r2SCAN meta-GGA predicts that Mg8RhIr2 in Immm, orthorhombic has an unscreened Drude plasma frequency ħω_p of 4.41 eV, a lowest of the three principal unscreened plasma energies of 3.37 eV, a lowest plasmon frequency of 13.07 eV, a −ε1/ε2 at 633 nm of 0.32, a solar-weighted absorptance of an optically thick sample of 38 % and a VLT (10 nm film) of 26 %.
r2SCAN meta-GGA predicts that Mg3PtAu in Fmmm, orthorhombic has an unscreened Drude plasma frequency ħω_p of 5.83 eV, a lowest of the three principal unscreened plasma energies of 5.52 eV, a lowest plasmon frequency of 9.09 eV, a −ε1/ε2 at 633 nm of 1.0, a solar-weighted absorptance of an optically thick sample of 27 % and a VLT (10 nm film) of 33 %.
r2SCAN meta-GGA gives Sr2CuGa7 in P-4m2, tetragonal an unscreened Drude plasma frequency ħω_p of 4.76 eV, a lowest of the three principal unscreened plasma energies of 3.10 eV, a lowest plasmon frequency of 13.01 eV, a solar-weighted absorptance of an optically thick sample of 39 %, a VLT (10 nm film) of 17 % and a hyperbolic spectral bandwidth Δ(ħω) of 0.00 eV.
r2SCAN meta-GGA predicts that ThIr in Cmcm has an unscreened Drude plasma frequency ħω_p of 5.73 eV, a lowest of the three principal unscreened plasma energies of 5.00 eV, a lowest plasmon frequency of 13.90 eV, a solar-weighted absorptance of an optically thick sample of 42 %, a VLT (10 nm film) of 18 % and a hyperbolic spectral bandwidth Δ(ħω) of 0.00 eV.
r2SCAN meta-GGA gives SrMg9Ag3 in C2/m, monoclinic an unscreened Drude plasma frequency ħω_p of 5.00 eV, a lowest of the three principal unscreened plasma energies of 4.82 eV, a lowest plasmon frequency of 9.58 eV, a −ε1/ε2 at 633 nm of 1.4, a solar-weighted absorptance of an optically thick sample of 19 % and a VLT (10 nm film) of 30 %.
r2SCAN meta-GGA predicts that Zr2TiInN in P4/mmm, tetragonal has an unscreened Drude plasma frequency ħω_p of 1.89 eV, a lowest of the three principal unscreened plasma energies of 1.59 eV, a lowest plasmon frequency of 15.92 eV, a solar-weighted absorptance of an optically thick sample of 47 %, a VLT (10 nm film) of 20 % and a hyperbolic spectral bandwidth Δ(ħω) of 0.00 eV.
r2SCAN meta-GGA predicts that Mg3Pt12Sn in P4/mmm, tetragonal has an unscreened Drude plasma frequency ħω_p of 4.39 eV, a lowest of the three principal unscreened plasma energies of 3.47 eV, a lowest plasmon frequency of 19.59 eV, a −ε1/ε2 at 633 nm of 0.14, a solar-weighted absorptance of an optically thick sample of 35 % and a VLT (10 nm film) of 15 %.
r2SCAN meta-GGA predicts that TaPt6Cu in P4/mmm has an unscreened Drude plasma frequency ħω_p of 4.46 eV, a lowest of the three principal unscreened plasma energies of 4.05 eV, a solar-weighted absorptance of an optically thick sample of 37 %, a VLT (10 nm film) of 9 %, a hyperbolic spectral bandwidth Δ(ħω) of 0.00 eV and a mean interband ε″ (800–2500 nm) of 40.
r2SCAN meta-GGA gives La3Pd4Zn2 in C2/m, monoclinic an unscreened Drude plasma frequency ħω_p of 3.40 eV, a lowest of the three principal unscreened plasma energies of 2.93 eV, a lowest plasmon frequency of 11.06 eV, a −ε1/ε2 at 633 nm of 0.31, a solar-weighted absorptance of an optically thick sample of 42 % and a VLT (10 nm film) of 38 %.
r2SCAN meta-GGA gives Ca2Zn3Al5 in Ibam, orthorhombic an unscreened Drude plasma frequency ħω_p of 4.79 eV, a lowest of the three principal unscreened plasma energies of 3.68 eV, a lowest plasmon frequency of 13.16 eV, a solar-weighted absorptance of an optically thick sample of 41 %, a VLT (10 nm film) of 19 % and a hyperbolic spectral bandwidth Δ(ħω) of 0.00 eV.
r2SCAN meta-GGA predicts that Y2Pd6P3 in P-62m, hexagonal has an unscreened Drude plasma frequency ħω_p of 3.16 eV, a lowest of the three principal unscreened plasma energies of 2.92 eV, a lowest plasmon frequency of 13.68 eV, a −ε1/ε2 at 633 nm of 0.03, a solar-weighted absorptance of an optically thick sample of 43 % and a VLT (10 nm film) of 25 %.
r2SCAN meta-GGA gives Hf4AuSiC2 in P-6m2, hexagonal an unscreened Drude plasma frequency ħω_p of 3.58 eV, a lowest of the three principal unscreened plasma energies of 2.28 eV, a lowest plasmon frequency of 16.44 eV, a solar-weighted absorptance of an optically thick sample of 44 %, a VLT (10 nm film) of 27 % and a hyperbolic spectral bandwidth Δ(ħω) of 0.00 eV.
r2SCAN meta-GGA predicts that Ca3Ag4In4 in Immm, orthorhombic has an unscreened Drude plasma frequency ħω_p of 4.47 eV, a lowest of the three principal unscreened plasma energies of 3.90 eV, a lowest plasmon frequency of 10.70 eV, a −ε1/ε2 at 633 nm of 0.39, a solar-weighted absorptance of an optically thick sample of 34 % and a VLT (10 nm film) of 27 %.
r2SCAN+rVV10 gives Sr2PdBi2 in C2/m, monoclinic an unscreened Drude plasma frequency ħω_p of 2.63 eV, a lowest of the three principal unscreened plasma energies of 2.02 eV, a lowest plasmon frequency of 10.76 eV, a solar-weighted absorptance of an optically thick sample of 57 %, a VLT (10 nm film) of 37 % and a hyperbolic spectral bandwidth Δ(ħω) of 0.00 eV.
r2SCAN meta-GGA gives Y2Mg2Pd3 in C2/m an unscreened Drude plasma frequency ħω_p of 4.22 eV, a lowest of the three principal unscreened plasma energies of 3.87 eV, a lowest plasmon frequency of 10.28 eV, a −ε1/ε2 at 633 nm of 0.70, a solar-weighted absorptance of an optically thick sample of 37 % and a VLT (10 nm film) of 40 %.
r2SCAN meta-GGA predicts that Ba4Au3 in R-3m, rhombohedral has an unscreened Drude plasma frequency ħω_p of 2.78 eV, a lowest of the three principal unscreened plasma energies of 2.72 eV, a lowest plasmon frequency of 6.49 eV, a −ε1/ε2 at 633 nm of 0.96, a solar-weighted absorptance of an optically thick sample of 44 % and a VLT (10 nm film) of 58 %.